Computed values

amorphous Ga2O3, O atom (bonded to 3 Ga; 3.10 Å from the defect) at an O vacancy with one H 2.3 Å away (charge -1; as H on metal; the missing O was bonded to 3 Ga; the metals nearest to the vacant site are Ga at 1.0 Å, Ga at 1.7 Å, Ga at 3.0 Å, Ga at 3.5 Å and Ga at 3.6 Å) by LAK on r2SCAN geometries (remark: such values missed their lab check; a learned potential made the glass; metals trap two of the electrons; includes a lasting rearrangement of the glass) → NQCC C_Q for ¹⁷O 4.89 MHz